Relaxed structures from a DFT study of these cases:
- B on Si's site with added H near the interface of SiO2 on Si(001) (model 3)
- B on Si's site near the interface of SiO2 on Si(001) (model 3)

They can include metastable forms and reference structures, such as a clean host or a free molecule. Learned potentials proposed many of the starting structures, and made any amorphous part.

A periodic cell (BH7O69Si132, charge -1, net moment 1 μB), relaxed in r2SCAN:
209
Lattice="10.8886 0 0 0 10.8886 0 0.5359 0.1607 30.0152" pbc="T T T"
O 2.832 8.203 0.139
O 8.337 2.718 0.23
Si 4.43 4.109 0.628
Si 1.678 7.111 0.599
Si 3.949 9.322 0.631
Si 1.319 1.29 0.704
Si 7.275 1.571 0.768
Si 9.449 3.788 0.825
Si 7.481 7.391 0.772
Si 9.172 9.11 0.755
Si 2.848 5.421 1.835
Si 5.604 8.225 1.942
Si 2.86 0.048 1.972
Si 8.351 5.532 1.972
Si 0.126 8.222 1.974
Si 5.711 2.785 2.056
Si 8.334 10.863 2.096
Si 0.07 2.628 2.157
Si 4.263 1.403 3.325
Si 1.517 4.101 3.306
Si 4.25 6.776 3.26
Si 7.015 4.18 3.408
Si 9.747 6.806 3.376
Si 1.489 9.586 3.356
Si 6.872 9.585 3.404
Si 9.665 1.288 3.52
Si 2.892 8.174 4.642
Si 2.896 2.766 4.678
Si 0.201 5.452 4.73
Si 5.591 5.493 4.729
Si 8.316 8.191 4.685
Si 5.572 0.065 4.763
Si 8.334 2.76 4.77
Si 0.186 10.878 4.824
Si 1.557 1.416 6.089
Si 6.955 1.411 6.116
Si 4.24 4.114 6.079
Si 9.727 4.105 6.106
Si 1.555 6.833 6.066
Si 6.968 6.856 6.082
Si 4.221 9.544 6.066
Si 9.667 9.519 6.108
Si 2.895 0.039 7.437
Si 8.339 5.478 7.427
Si 0.168 8.171 7.433
Si 5.612 8.226 7.447
Si 0.207 2.761 7.471
Si 5.602 2.772 7.456
Si 2.899 5.483 7.453
Si 8.33 10.919 7.459
Si 4.261 1.394 8.808
Si 9.713 1.397 8.803
Si 1.558 4.125 8.849
Si 6.98 4.129 8.799
Si 9.704 6.82 8.802
Si 4.262 6.852 8.808
Si 1.515 9.57 8.771
Si 6.966 9.578 8.844
Si 8.359 2.774 10.147
Si 2.889 8.245 10.134
Si 5.628 0.092 10.203
Si 2.947 2.761 10.196
Si 5.631 5.493 10.163
Si 11.059 5.485 10.186
Si 8.334 8.167 10.162
Si 11.062 10.91 10.158
Si 1.563 1.373 11.504
Si 9.675 4.143 11.545
Si 1.538 6.891 11.498
Si 9.682 9.545 11.502
Si 4.248 9.594 11.518
Si 6.989 1.487 11.559
Si 4.339 4.116 11.567
Si 7.005 6.798 11.562
Si 11.06 2.726 12.802
Si 2.938 5.531 12.812
Si 5.606 8.202 12.834
Si 8.309 10.905 12.83
Si 11.02 8.191 12.88
Si 2.924 10.953 12.923
Si 5.837 2.977 13.038
Si 8.238 5.356 13.008
Si 9.665 1.389 14.142
Si 1.527 4.162 14.072
Si 4.389 1.474 14.194
B 7.079 4.189 14.247
Si 4.348 6.801 14.232
Si 1.522 9.523 14.241
Si 6.925 9.564 14.216
Si 9.636 6.833 14.262
Si 3.256 3.181 15.234
Si 8.257 2.861 15.349
Si 5.953 5.493 15.436
Si 11.059 5.428 15.502
Si 11.055 10.95 15.549
Si 2.893 8.114 15.562
Si 8.304 8.27 15.623
Si 5.594 10.937 15.616
O 1.181 1.138 16.327
H 5.117 4.646 16.302
Si 9.983 3.739 16.7
Si 7.244 1.274 16.797
Si 1.7 6.538 16.869
Si 4.044 9.657 16.875
Si 9.422 9.881 16.915
Si 6.873 7.089 17.107
O 8.343 0.165 17.345
Si 3.206 3.871 17.44
Si 0.712 2.224 17.457
O 2.744 5.438 17.509
H 3.101 10.574 17.577
H 9.508 4.229 18.009
O 6.623 2.051 18.104
O 2.026 2.947 18.123
O 0.929 7.274 18.107
O 4.593 3.757 18.278
Si 5.394 8.498 18.337
O 9.864 9.068 18.287
O 10.883 1.302 18.592
Si 6.064 3.368 18.845
O 7.208 4.526 18.815
O 9.433 6.449 18.898
Si 10.485 7.691 18.906
Si 7.838 6.037 19.041
O 6.043 9.71 19.287
O 4.74 7.455 19.457
Si 10.741 1.188 20.182
O 5.774 3.028 20.392
O 10.949 8.05 20.422
O 9.165 1.095 20.583
O 7.653 6.276 20.669
Si 5.607 10.289 20.743
O 0.564 10.702 20.687
O 4.633 0.69 20.756
O 0.537 2.489 20.822
O 3.178 2.813 21.083
Si 4.496 7.569 21.058
Si 4.667 2.234 21.251
O 1.532 4.842 21.431
O 2.973 7.131 21.387
Si 10.854 9.357 21.363
O 4.803 9.1 21.507
O 6.938 10.75 21.522
Si 1.709 3.225 21.636
Si 8.503 0.132 21.708
O 9.281 9.603 21.69
O 5.453 6.602 21.927
Si 6.957 6.051 22.115
Si 2.284 5.983 22.291
O 6.943 4.492 22.59
O 0.769 9.108 22.74
O 5.192 2.43 22.779
O 8.737 0.849 23.129
O 3.445 5.194 23.1
O 1.487 2.762 23.168
O 7.651 6.896 23.324
O 1.323 6.642 23.407
Si 6.183 3.443 23.573
H 1.981 3.193 23.873
Si 0.63 8.01 23.912
O 9.975 7.696 24.184
O 7.212 2.543 24.437
Si 8.074 1.18 24.549
O 5.322 4.312 24.638
Si 3.913 5.088 24.63
Si 8.54 7.175 24.647
O 7.141 10.803 24.984
O 2.743 4.196 25.323
O 4.059 6.548 25.295
O 1.293 8.561 25.264
O 8.714 5.789 25.489
O 9.302 1.426 25.574
O 7.921 8.33 25.618
O 5.41 8.818 25.749
H 2.803 10.526 25.781
Si 6.866 9.522 25.941
O 0.762 2.685 26.197
Si 4.516 7.629 26.413
Si 2.104 9.39 26.391
Si 2.05 3.556 26.634
Si 10.155 2.235 26.674
O 9.355 3.613 26.998
Si 8.981 5.196 26.973
O 3.198 8.347 27.026
O 3.151 2.605 27.337
O 5.336 4.128 27.409
O 5.372 6.807 27.528
O 1.079 9.961 27.511
O 6.948 10.12 27.454
O 1.666 4.779 27.61
O 10.214 6.033 27.647
O 5.412 1.423 27.722
O 7.62 5.398 27.817
O 10.358 1.197 27.909
Si 4.609 2.798 28.007
Si 6.036 5.437 28.091
Si 6.178 0.209 28.495
Si 0.592 5.54 28.547
Si 11.046 10.764 28.571
O 9.946 9.741 29.188
O 1.38 6.744 29.284
O 5.102 10.196 29.301
H 7.733 7.316 29.352
O 7.237 0.917 29.483
O 4.463 3.094 29.594
O 10.903 4.467 29.595
H 2.376 2.399 29.731
O 5.789 5.349 29.695
O 1.022 0.325 29.856

A periodic cell (BH7O69Si132, charge -1, net moment 1 μB), relaxed in r2SCAN:
209
Lattice="10.8886 0 0 0 10.8886 0 0.5359 0.1607 30.0152" pbc="T T T"
O 2.825 8.21 0.138
O 8.329 2.722 0.238
Si 4.428 4.122 0.628
Si 1.671 7.118 0.601
Si 3.948 9.328 0.622
Si 1.31 1.306 0.706
Si 7.265 1.575 0.774
Si 9.438 3.792 0.836
Si 7.476 7.399 0.776
Si 9.168 9.12 0.757
Si 2.84 5.428 1.839
Si 5.595 8.231 1.944
Si 2.852 0.056 1.966
Si 8.341 5.539 1.98
Si 0.119 8.227 1.979
Si 5.701 2.794 2.061
Si 8.323 10.868 2.103
Si 0.057 2.632 2.168
Si 4.248 1.411 3.33
Si 1.506 4.106 3.315
Si 4.239 6.784 3.265
Si 7.004 4.187 3.417
Si 9.736 6.814 3.385
Si 1.482 9.595 3.357
Si 6.86 9.59 3.412
Si 9.651 1.293 3.53
Si 2.88 8.181 4.648
Si 2.878 2.768 4.693
Si 0.189 5.458 4.739
Si 5.577 5.499 4.737
Si 8.301 8.196 4.697
Si 5.557 0.071 4.769
Si 8.32 2.766 4.78
Si 0.172 10.879 4.829
Si 1.534 1.414 6.103
Si 6.938 1.418 6.125
Si 4.225 4.122 6.089
Si 9.713 4.111 6.117
Si 1.541 6.843 6.074
Si 6.952 6.859 6.096
Si 9.652 9.526 6.119
Si 4.204 9.551 6.075
Si 8.324 5.481 7.442
Si 0.152 8.176 7.446
Si 0.181 2.76 7.487
Si 5.586 2.779 7.467
Si 2.882 5.491 7.462
Si 5.592 8.231 7.46
Si 2.873 10.925 7.453
Si 8.311 10.926 7.471
Si 4.238 1.402 8.813
Si 9.683 1.402 8.83
Si 6.965 4.131 8.817
Si 9.688 6.826 8.816
Si 4.241 6.86 8.826
Si 1.495 9.567 8.798
Si 1.538 4.128 8.851
Si 6.945 9.585 8.855
Si 5.595 0.096 10.21
Si 2.929 2.772 10.201
Si 8.321 2.771 10.187
Si 5.62 5.504 10.174
Si 11.033 5.473 10.194
Si 2.859 8.231 10.17
Si 8.318 8.179 10.174
Si 11.041 10.917 10.178
Si 1.542 1.397 11.511
Si 1.506 6.854 11.529
Si 4.217 9.608 11.532
Si 9.66 9.554 11.524
Si 6.934 1.478 11.596
Si 4.328 4.124 11.571
Si 9.652 4.145 11.57
Si 6.994 6.808 11.575
Si 11.059 2.75 12.831
Si 2.937 5.518 12.84
Si 5.597 8.225 12.83
Si 2.901 0.099 12.931
Si 10.991 8.182 12.892
Si 8.29 10.918 12.862
Si 8.224 5.368 13.032
Si 5.799 2.989 13.07
Si 1.551 4.147 14.132
Si 9.654 1.411 14.162
Si 4.334 6.838 14.22
Si 1.482 9.55 14.209
Si 6.906 9.563 14.24
Si 4.334 1.509 14.255
B 7.065 4.192 14.264
Si 9.614 6.839 14.302
Si 8.255 2.873 15.382
Si 5.868 5.446 15.421
Si 11.06 5.437 15.526
Si 2.863 8.173 15.517
Si 10.844 10.772 15.461
Si 2.848 2.777 15.555
Si 5.57 10.943 15.623
Si 8.199 8.2 15.675
H 4.89 4.523 16.052
O 1.733 1.745 16.318
Si 9.985 3.752 16.744
Si 7.217 1.28 16.805
Si 1.705 6.615 16.838
Si 4.011 9.666 16.875
Si 9.312 9.824 16.929
Si 6.765 6.99 17.134
O 8.308 0.167 17.37
O 2.889 5.632 17.417
Si 0.858 2.425 17.539
Si 3.255 4.043 17.512
H 3.069 10.576 17.589
H 9.5 4.263 18.038
O 6.565 2.068 18.09
O 0.921 7.298 18.1
O 1.988 3.342 18.331
O 4.66 3.934 18.323
Si 5.324 8.459 18.336
O 9.849 9.084 18.305
O 11.171 1.276 18.543
Si 6.087 3.392 18.875
O 7.29 4.485 18.887
O 9.416 6.475 18.889
Si 10.48 7.705 18.909
Si 7.838 6.028 19.065
O 6.008 9.678 19.252
O 4.674 7.452 19.484
Si 10.864 1.15 20.122
O 5.787 3.001 20.405
O 10.953 8.038 20.427
O 9.268 1.051 20.458
O 7.655 6.301 20.687
Si 5.638 10.273 20.718
O 0.655 10.665 20.672
O 4.651 0.665 20.774
O 0.574 2.463 20.823
O 3.203 2.793 21.105
Si 4.493 7.571 21.091
Si 4.688 2.208 21.271
O 1.56 4.842 21.416
Si 10.904 9.348 21.369
O 7.008 10.759 21.406
O 2.969 7.164 21.453
O 4.873 9.089 21.532
Si 8.563 0.164 21.626
Si 1.732 3.224 21.633
O 9.344 9.641 21.709
O 5.443 6.572 21.932
Si 6.956 6.049 22.127
Si 2.286 5.976 22.308
O 6.958 4.487 22.592
O 0.81 9.079 22.747
O 5.221 2.41 22.795
O 8.725 0.945 23.028
O 3.447 5.181 23.11
O 1.489 2.784 23.169
O 7.633 6.901 23.34
O 1.304 6.602 23.427
Si 6.2 3.44 23.581
H 1.976 3.221 23.875
Si 0.632 7.985 23.92
O 9.968 7.697 24.167
Si 8.11 1.193 24.49
O 7.228 2.549 24.455
O 5.337 4.315 24.64
Si 3.931 5.095 24.636
Si 8.54 7.174 24.651
O 7.21 10.789 24.926
O 2.762 4.217 25.348
O 4.088 6.565 25.279
O 1.286 8.525 25.282
O 9.356 1.426 25.498
O 8.716 5.785 25.486
O 7.937 8.327 25.633
O 5.433 8.84 25.73
H 2.775 10.519 25.751
Si 6.894 9.539 25.917
O 0.777 2.696 26.189
Si 4.544 7.647 26.396
Si 2.104 9.38 26.386
Si 10.167 2.228 26.636
Si 2.06 3.564 26.645
O 9.351 3.596 26.972
Si 8.981 5.18 26.966
O 3.224 8.361 27.013
O 3.15 2.602 27.346
O 5.324 4.141 27.409
O 6.96 10.159 27.423
O 5.397 6.822 27.511
O 1.088 9.946 27.516
O 1.671 4.774 27.633
O 10.215 6.016 27.642
O 5.414 1.435 27.725
O 7.624 5.38 27.817
O 10.351 1.18 27.865
Si 4.608 2.807 28.011
Si 6.039 5.445 28.087
Si 6.183 0.217 28.487
Si 0.588 5.538 28.555
Si 11.046 10.766 28.558
O 9.948 9.752 29.192
O 1.368 6.75 29.288
O 5.115 10.186 29.287
H 7.734 7.32 29.355
O 7.235 0.918 29.487
O 4.466 3.102 29.598
O 10.893 4.473 29.608
O 5.781 5.364 29.691
O 1.019 0.357 29.833
H 2.373 2.435 29.755

A periodic cell (BH7O69Si132, charge -2), relaxed in r2SCAN:
209
Lattice="10.8886 0 0 0 10.8886 0 0.5359 0.1607 30.0152" pbc="T T T"
O 2.83 8.214 0.135
O 8.335 2.725 0.238
Si 4.434 4.125 0.647
Si 1.677 7.125 0.615
Si 3.951 9.331 0.636
Si 1.319 1.314 0.723
Si 7.272 1.582 0.788
Si 7.484 7.405 0.794
Si 9.171 9.121 0.772
Si 9.443 3.792 0.851
Si 2.843 5.431 1.847
Si 2.857 0.056 1.975
Si 8.351 5.54 1.988
Si 0.12 8.232 1.986
Si 5.598 8.236 1.952
Si 5.709 2.798 2.072
Si 8.326 10.869 2.11
Si 0.058 2.63 2.178
Si 4.253 1.413 3.337
Si 1.51 4.106 3.321
Si 4.242 6.788 3.273
Si 7.01 4.194 3.426
Si 9.741 6.818 3.393
Si 1.486 9.595 3.364
Si 6.864 9.592 3.42
Si 9.649 1.295 3.539
Si 2.884 8.183 4.646
Si 2.883 2.771 4.693
Si 0.194 5.457 4.739
Si 5.581 5.506 4.738
Si 8.308 8.201 4.691
Si 5.559 0.074 4.771
Si 8.322 2.771 4.779
Si 0.174 10.88 4.827
Si 1.536 1.415 6.1
Si 6.941 1.423 6.125
Si 4.229 4.127 6.087
Si 9.719 4.111 6.117
Si 1.547 6.844 6.072
Si 6.959 6.867 6.095
Si 9.656 9.527 6.118
Si 4.206 9.555 6.075
Si 8.329 5.484 7.436
Si 0.156 8.179 7.439
Si 2.876 10.927 7.446
Si 8.318 0.041 7.465
Si 0.186 2.762 7.48
Si 5.587 2.783 7.46
Si 2.887 5.493 7.457
Si 5.595 8.236 7.456
Si 4.242 1.402 8.804
Si 9.688 1.406 8.827
Si 1.539 4.132 8.844
Si 6.97 4.134 8.81
Si 9.691 6.831 8.811
Si 4.244 6.864 8.822
Si 1.498 9.57 8.794
Si 6.951 9.589 8.85
Si 5.593 0.098 10.198
Si 2.933 2.775 10.191
Si 8.323 2.774 10.179
Si 5.625 5.507 10.165
Si 11.036 5.471 10.182
Si 2.861 8.233 10.164
Si 8.326 8.187 10.169
Si 11.043 10.918 10.172
Si 1.546 1.401 11.502
Si 1.509 6.849 11.521
Si 4.217 9.613 11.525
Si 9.666 9.56 11.528
Si 6.931 1.482 11.585
Si 4.335 4.126 11.561
Si 9.657 4.147 11.561
Si 6.998 6.813 11.567
Si 11.062 2.755 12.82
Si 2.943 5.519 12.824
Si 5.601 8.233 12.822
Si 2.905 0.104 12.923
Si 11.002 8.193 12.889
Si 8.3 10.93 12.86
Si 8.233 5.375 13.022
Si 5.805 2.995 13.055
Si 1.56 4.15 14.12
Si 9.666 1.41 14.155
Si 4.341 1.517 14.241
Si 4.335 6.844 14.21
Si 1.474 9.567 14.204
Si 6.915 9.57 14.231
B 7.072 4.199 14.252
Si 9.621 6.849 14.294
Si 8.267 2.881 15.366
Si 5.869 5.446 15.405
Si 10.824 10.76 15.433
Si 2.865 2.791 15.544
Si 11.071 5.442 15.511
Si 2.866 8.188 15.5
Si 5.576 10.952 15.61
Si 8.2 8.203 15.67
H 4.894 4.52 16.036
O 1.772 1.756 16.325
Si 9.998 3.755 16.729
Si 7.227 1.288 16.787
Si 1.714 6.626 16.821
Si 4.017 9.673 16.864
Si 9.314 9.829 16.903
Si 6.762 6.985 17.122
O 8.31 0.173 17.359
O 2.902 5.649 17.411
Si 0.874 2.432 17.524
Si 3.263 4.059 17.5
H 3.084 10.577 17.596
H 9.516 4.268 18.026
O 6.571 2.075 18.079
O 0.927 7.3 18.09
O 1.995 3.361 18.324
O 4.668 3.946 18.321
Si 5.327 8.458 18.321
O 9.857 9.095 18.29
O 11.19 1.296 18.549
Si 6.095 3.399 18.862
O 7.301 4.487 18.89
O 9.42 6.486 18.886
Si 10.485 7.716 18.889
Si 7.842 6.035 19.053
O 6.015 9.674 19.246
O 4.673 7.461 19.482
Si 10.874 1.163 20.12
O 5.796 3.003 20.395
O 10.96 8.049 20.412
O 9.278 1.065 20.459
O 7.663 6.305 20.684
Si 5.645 10.277 20.706
O 0.66 10.677 20.674
O 4.655 0.668 20.766
O 0.579 2.47 20.839
O 3.212 2.799 21.103
Si 4.502 7.58 21.087
Si 4.697 2.212 21.259
O 1.571 4.848 21.424
Si 10.908 9.354 21.355
O 7.013 10.771 21.395
O 2.979 7.174 21.462
O 4.884 9.096 21.532
Si 8.569 0.171 21.618
Si 1.744 3.231 21.636
O 9.347 9.645 21.697
O 5.451 6.58 21.931
Si 6.964 6.056 22.121
Si 2.295 5.986 22.314
O 6.962 4.493 22.591
O 0.809 9.083 22.738
O 5.229 2.413 22.786
O 8.729 0.94 23.028
O 3.455 5.192 23.119
O 1.513 2.789 23.176
O 7.643 6.903 23.34
O 1.308 6.611 23.429
Si 6.206 3.443 23.576
H 1.997 3.232 23.88
Si 0.636 7.996 23.917
O 9.973 7.71 24.172
O 7.234 2.551 24.448
Si 8.116 1.195 24.49
O 5.341 4.311 24.639
Si 3.938 5.097 24.645
Si 8.546 7.181 24.655
O 7.214 10.794 24.932
O 4.1 6.566 25.288
O 1.296 8.543 25.273
O 2.768 4.22 25.353
O 9.363 1.434 25.493
O 8.727 5.793 25.49
O 7.938 8.334 25.634
O 5.436 8.845 25.741
H 2.789 10.525 25.764
Si 6.897 9.546 25.928
O 0.782 2.701 26.193
Si 4.549 7.65 26.408
Si 2.108 9.387 26.392
Si 10.172 2.232 26.639
Si 2.064 3.569 26.654
O 9.354 3.601 26.968
Si 8.988 5.186 26.973
O 3.223 8.36 27.014
O 3.156 2.608 27.352
O 5.327 4.147 27.413
O 6.964 10.169 27.43
O 5.402 6.826 27.522
O 1.086 9.952 27.513
O 1.671 4.78 27.635
O 10.222 6.019 27.648
O 5.416 1.439 27.731
O 7.626 5.384 27.814
O 10.351 1.18 27.862
Si 4.614 2.812 28.023
Si 6.043 5.447 28.1
Si 6.186 0.224 28.503
Si 0.592 5.542 28.57
Si 11.052 10.773 28.567
O 9.958 9.759 29.202
O 1.378 6.752 29.296
O 5.119 10.188 29.295
H 7.733 7.319 29.375
O 7.237 0.931 29.494
O 4.474 3.11 29.605
O 10.895 4.473 29.613
O 5.79 5.364 29.7
O 1.039 0.375 29.823
H 2.386 2.451 29.782

A periodic cell (BH7O69Si132), relaxed in r2SCAN:
209
Lattice="10.8886 0 0 0 10.8886 0 0.5359 0.1607 30.0152" pbc="T T T"
O 2.833 8.2 0.144
O 8.336 2.716 0.236
Si 4.43 4.111 0.625
Si 1.678 7.109 0.6
Si 3.953 9.32 0.626
Si 1.317 1.291 0.702
Si 7.273 1.568 0.767
Si 9.449 3.786 0.826
Si 7.482 7.391 0.772
Si 9.174 9.111 0.755
Si 2.848 5.421 1.839
Si 5.605 8.224 1.942
Si 2.86 0.049 1.968
Si 8.351 5.532 1.973
Si 0.126 8.222 1.977
Si 5.708 2.786 2.056
Si 8.333 10.862 2.1
Si 0.069 2.627 2.159
Si 4.257 1.404 3.326
Si 1.514 4.099 3.31
Si 4.249 6.778 3.262
Si 7.013 4.181 3.409
Si 9.744 6.807 3.379
Si 1.49 9.59 3.355
Si 6.87 9.584 3.407
Si 9.664 1.289 3.523
Si 2.891 8.176 4.643
Si 2.887 2.762 4.687
Si 0.197 5.452 4.733
Si 5.589 5.495 4.732
Si 8.312 8.192 4.691
Si 5.568 0.066 4.764
Si 8.332 2.762 4.771
Si 0.185 10.88 4.827
Si 1.547 1.414 6.108
Si 6.95 1.414 6.115
Si 4.234 4.116 6.077
Si 9.721 4.108 6.111
Si 1.552 6.837 6.064
Si 6.964 6.857 6.091
Si 4.217 9.547 6.07
Si 9.665 9.524 6.108
Si 8.336 5.48 7.437
Si 0.165 8.174 7.431
Si 0.19 2.765 7.487
Si 5.595 2.775 7.452
Si 2.892 5.485 7.45
Si 5.606 8.229 7.455
Si 2.891 10.92 7.452
Si 8.325 10.923 7.458
Si 4.26 1.401 8.809
Si 9.689 1.4 8.821
Si 6.967 4.13 8.803
Si 4.253 6.849 8.811
Si 9.702 6.832 8.805
Si 1.51 9.556 8.788
Si 6.966 9.585 8.844
Si 1.548 4.137 8.853
Si 5.628 0.099 10.204
Si 2.942 2.769 10.19
Si 8.32 2.774 10.171
Si 5.626 5.5 10.166
Si 11.049 5.499 10.196
Si 2.878 8.216 10.158
Si 8.331 8.177 10.166
Si 11.053 10.909 10.158
Si 1.556 1.382 11.488
Si 9.643 4.166 11.532
Si 4.257 9.584 11.496
Si 9.676 9.555 11.512
Si 6.952 1.488 11.611
Si 4.329 4.122 11.566
Si 7.001 6.806 11.561
Si 1.527 6.87 11.555
Si 11.043 2.752 12.758
Si 5.618 8.22 12.83
Si 2.95 5.503 12.861
Si 11.007 8.213 12.909
Si 2.935 10.949 12.877
Si 8.314 10.914 12.86
Si 8.221 5.368 13.015
Si 5.788 3 13.08
Si 9.672 1.447 14.137
Si 1.501 4.116 14.099
Si 4.336 1.44 14.229
Si 4.351 6.837 14.224
Si 1.551 9.567 14.233
Si 6.934 9.569 14.234
B 7.059 4.205 14.263
Si 9.626 6.841 14.273
Si 2.736 2.639 15.449
Si 8.236 2.877 15.363
Si 5.91 5.497 15.43
Si 11.136 0.185 15.511
Si 11.046 5.429 15.507
Si 2.89 8.14 15.557
Si 8.325 8.288 15.646
Si 5.598 10.929 15.641
H 4.947 4.602 16.133
O 1.374 1.498 16.215
Si 9.919 3.793 16.74
Si 7.256 1.276 16.813
Si 1.709 6.542 16.841
Si 4.037 9.657 16.894
Si 9.497 9.935 16.923
Si 6.853 7.088 17.117
O 8.397 0.196 17.341
Si 3.194 3.86 17.44
O 2.814 5.442 17.373
Si 0.683 2.363 17.55
H 3.08 10.592 17.561
O 6.654 2.047 18.127
H 9.456 4.283 18.05
O 0.956 7.215 18.122
O 1.96 3.104 18.248
O 4.605 3.722 18.212
O 9.968 9.098 18.26
Si 5.378 8.493 18.357
O 10.995 1.226 18.544
Si 6.066 3.369 18.844
O 7.193 4.542 18.805
O 9.414 6.498 18.875
Si 10.518 7.693 18.904
Si 7.827 6.052 19.053
O 6.05 9.703 19.279
O 4.729 7.448 19.466
Si 10.79 1.143 20.158
O 5.747 3.053 20.382
O 10.97 8.039 20.42
O 9.208 1.053 20.522
O 4.657 0.69 20.741
O 7.66 6.272 20.676
Si 5.625 10.286 20.742
O 0.614 10.672 20.682
O 0.553 2.475 20.764
O 3.174 2.79 21.081
Si 4.496 7.567 21.075
Si 4.668 2.23 21.255
O 1.54 4.835 21.412
O 2.974 7.13 21.4
Si 10.886 9.338 21.377
O 4.818 9.1 21.505
O 6.971 10.744 21.491
Si 1.704 3.217 21.618
Si 8.534 0.13 21.685
O 9.315 9.603 21.69
O 5.459 6.596 21.928
Si 6.962 6.043 22.128
Si 2.287 5.968 22.294
O 6.946 4.482 22.585
O 0.795 9.085 22.749
O 5.205 2.419 22.773
O 8.752 0.881 23.088
O 1.447 2.748 23.139
O 3.45 5.174 23.093
O 7.654 6.89 23.33
O 1.321 6.616 23.409
Si 6.191 3.434 23.576
H 1.918 3.174 23.863
Si 0.637 7.986 23.924
O 9.977 7.685 24.173
O 7.221 2.532 24.432
Si 8.095 1.175 24.527
O 5.325 4.301 24.635
Si 3.915 5.078 24.628
Si 8.547 7.165 24.655
O 7.176 10.784 24.949
O 2.742 4.191 25.319
O 4.067 6.543 25.282
O 1.295 8.532 25.278
O 9.324 1.419 25.547
O 8.719 5.777 25.49
O 7.934 8.321 25.625
O 5.424 8.814 25.729
H 2.792 10.514 25.766
Si 6.88 9.519 25.927
O 0.768 2.683 26.188
Si 4.531 7.626 26.398
Si 2.11 9.378 26.394
Si 2.054 3.554 26.634
Si 10.163 2.226 26.663
O 9.357 3.599 26.994
Si 8.984 5.182 26.976
O 3.217 8.345 27.019
O 3.152 2.601 27.337
O 5.334 4.127 27.408
O 6.951 10.132 27.435
O 5.388 6.805 27.512
O 1.091 9.946 27.519
O 1.669 4.774 27.612
O 10.216 6.022 27.649
O 5.413 1.424 27.726
O 7.625 5.384 27.822
O 10.363 1.184 27.895
Si 4.608 2.797 28.008
Si 6.039 5.434 28.087
Si 6.182 0.207 28.49
Si 0.595 5.535 28.548
Si 11.051 10.757 28.568
O 9.949 9.738 29.191
O 1.38 6.739 29.288
O 5.112 10.185 29.297
H 7.738 7.314 29.352
O 7.239 0.909 29.485
O 4.462 3.094 29.596
O 10.907 4.464 29.601
H 2.374 2.405 29.733
O 5.783 5.355 29.692
O 1.018 0.327 29.857
